Computed values

Compound, System, Theory, Remark, Onset of the O K-edge absorption (where the cross-section reaches 0.25 Mb) [eV], Centroid of the O K-edge absorption (over 528 to 548 eV) [eV], Peak energy of the O K-edge absorption (1st of 3 peaks) [eV], Peak energy of the O K-edge absorption (2nd of 3 peaks) [eV], Peak energy of the O K-edge absorption (3rd of 3 peaks) [eV]
amorphous InGaZnO4 of low density (5.53 g/cm³), "O atom (neighbours Ga at 1.94 Å (which has 5 O), Zn at 2.02 Å (4 O), In at 2.11 Å (5 O), Zn at 2.27 Å (5 O)), defect-free, quenched sample 4, 1 eV broadening, energy scale calibrated to ZnO's measured peak", r2SCAN with a full core hole, such values missed their lab check; a learned potential made the glass, 531.72, 538.46, 533.3, 536.1, 542.1